DFT results

Compound	Symmetry	System	Method	Remark	Isotropic ¹⁷⁷Hf hyperfine coupling a [MHz]	Axial ¹⁷⁷Hf hyperfine coupling b (A∥ = a + 2b) [MHz]
HfO2	Pca21	W on Hf's site, charge -3, spin 1/2, about C1 symmetry, nucleus: Hf with 7 O at 2.05 to 2.25 Å, 3.62 Å from the atom with the most spin	r²SCAN on HSE06 geometries	hardly checked against measurements for such a metal; the electron may be partly the host's own; the isotropic part lacks core polarization	10.3	0.31